Simulation summary

crystal; space group; case; theory; result; measured
PdNi7Si8(20-1) surface; P-1; spin polarization neglected; r2SCAN; work function φ 4.71 eV; -
Ni16GdBa14NaO32; Pm; -; r²SCAN+U; bulk modulus B_0 68 GPa; -
LaNi2Zn3; Amm2; -; r2SCAN; net magnetic moment μ 0.00 μ_B/atom; -
NbNi5Zn2Sb2; I4/mmm; -; r2SCAN; bulk modulus B_0 129 GPa; -
Sn8Sr8K8HCl38F; P1; -; HSE06; computed band gap in the presence of spin-orbit coupling 3.78 eV; -
Ti2Mn2Sr3BaO12; Pmmm; -; r2SCAN; "mass per unit volume 5.70 g/cc; cohesive energy 5.88 eV/atom"; -
ThAl2; P6/mmm; -; r2SCAN; "shear modulus 64 GPa; modulus of elasticity in tension 156 GPa"; -
Hf8Te7; I4mm; -; r²SCAN+D4; bulk modulus B_0 41 GPa; -
Al2Be3Si3As8; P-4; Ga_Si; derived from HSE06, and from a hydrogen-like model (on r²SCAN's band mass), and from the study of a defect (r²SCAN, against HSE06's band edges); formation energy of ionized Ga at the VBM 0.23 eV; -
Al2Ga2ZnMgTe2Se6; C2; -; derived from HSE06, and from the study of doping limits (r²SCAN+rVV10, against HSE06's band edges); doping-limit window width 0.47 eV; -
β-pentalithium aluminate; -; -; r2SCAN; "mass per unit volume 2.27 g/cc; E_compound − E_competing phases 6 meV per atom; cohesive energy 4.67 eV/atom"; Li5AlO4 (phase not stated): density 2.22 g/cm³
Ba2CdTe3; Pnma; -; r²SCAN+rVV10; "shear modulus 17 GPa; modulus of elasticity in tension 45 GPa"; -
AsTe; Fm-3m; -; r²SCAN+rVV10; net magnetic moment μ 0.00 μ_B/atom; -
Os4FeMn3; P4/mmm; -; r2SCAN; "mass per unit volume 15.39 g/cc; E_compound − E_competing phases 66 meV per atom; cohesive energy 5.83 eV/atom; total density of states (TDOS) at E_F 0.79 per eV per atom"; -
calcite-type gallium borate; -; -; r2SCAN; E_f -2.33 eV/atom; -
Nb11ScN20(20-1) surface; Pm; -; r2SCAN; specific surface energy 0.86 J m-2; -